Calculated properties

We ran r²SCAN on Zn₂AuCaSi (space group No. 107) and found that its DOS at the Fermi level (SOC included) is 0.28 per eV per atom. We ran r²SCAN on SnPd₅Li₂ (space group No. 139) and found that its DOS at the Fermi level (SOC included) is 0.32 per eV per atom. We ran r²SCAN on Heusler SnPd₂Er and found that its DOS at the Fermi level (SOC included) is 0.44 per eV per atom. When AlZn₂CuIr₂Zr₃ (space group No. 38) is calculated with r²SCAN, the DOS at the Fermi level (SOC included) is 0.58 per eV per atom and the E_coh with spin-orbit coupling is 5.14 eV atom⁻¹. When LiMgAuSn (space group F-43m) is calculated with r²SCAN, the DOS at the Fermi level (SOC included) is 0.13 per eV per atom. When NbFeOsGa (space group F-43m) is calculated with r²SCAN, the DOS at the Fermi level (SOC included) is 0.65 per eV per atom. When InFe₂Hf₂ (space group No. 65) is calculated with r²SCAN, the DOS at the Fermi level (SOC included) is 0.63 per eV per atom. When AuPtMg₄ (space group No. 123) is calculated with r²SCAN, the DOS at the Fermi level (SOC included) is 0.33 per eV per atom.